First-principles data

ordered Sn₀.₂₅Si₀.₇₅ in Pmmn, #59 by GFN1-xTB (tight binding) → lowest optical phonon at the zone centre (negative if imaginary) 57.24 cm⁻¹